HfAu2 (I4/mmm), (110) surface, ending in HfAu2 over HfAu2 by r2SCAN -> outer atoms move out from slab middle (Hf) -0.03 Å, outer atoms move out from slab middle (Au) 0.03 Å
Ca2Pd6Ge (C2/m), (001) surface, ending in 3 Pd over Ca by r2SCAN -> outer atoms move out from slab middle (Pd) -0.04 Å
Ti3CO2 (Fddd, #70), (111) face, top layer TiO, then O by r2SCAN -> outer atoms move out from slab middle (O) -0.24 Å, outer atoms move out from slab middle (Ti) -0.34 Å
NiAs-type BiRh, (10-10) face, top layer Bi, then 2 Rh by r2SCAN -> outer atoms move out from slab middle (Bi) -0.11 Å
Al3Gd (R-3m, #166), (0001) face, top layer Gd, then 3 Al by r2SCAN -> outer atoms move out from slab middle (Gd) 0.03 Å
GaCsTe2 (C2/c, #15), (11-1) face, top layer Cs, then Te and Cs2Te2 by r2SCAN+rVV10 -> outer atoms move out from slab middle (Cs) 0.38 Å
β-NaFeO2-type zinc germanium nitride, (110) face, top layer ZnN, then Zn by r2SCAN -> outer atoms move out from slab middle (N) 0.16 Å, outer atoms move out from slab middle (Zn) -0.12 Å
BaF3 (Pmmn, #59), (010) face, top layer F, then BaF by r2SCAN -> outer atoms move out from slab middle (F) -0.02 Å
Ti2V2Ru (I4/mmm), (101) surface, ending in Ti over V by r2SCAN -> outer atoms move out from slab middle (Ti) -0.18 Å
RhNi2Te6 (P-31m, #162), (10-12) face, top layer a half-occupied layer of Te, then Ni, 2 Te and Rh by r2SCAN+rVV10 -> outer atoms move out from slab middle (Te) -0.28 Å
Ba3SiI2 (Fddd), (001) surface, ending in half a plane of Ba over I by r2SCAN+rVV10 -> outer atoms move out from slab middle (Ba) -0.30 Å
Na2BaMg(PO4)2 (P-3), (0001) surface, ending in half a plane of Ba over O by r2SCAN -> outer atoms move out from slab middle (Ba) -0.15 Å
V2Ba2Te2O11 (P2_1/m, #11), (100) face, top layer 2 O, then 2 Ba by r2SCAN -> outer atoms move out from slab middle (O) -0.06 Å
PdZrSi (Pnma, #62), (210) face, top layer Si, then Zr by r2SCAN -> outer atoms move out from slab middle (Si) -0.01 Å
Pb2Pd3Se2 (R-3m, #166), (10-11) face, top layer a half-occupied layer of PdPb, then Se by r2SCAN -> outer atoms move out from slab middle (Pd) -0.33 Å, outer atoms move out from slab middle (Pb) -0.32 Å
CsGdS2 (R-3m), (10-11) surface, ending in half a plane of Cs over S by r2SCAN+rVV10 -> outer atoms move out from slab middle (Cs) 0.37 Å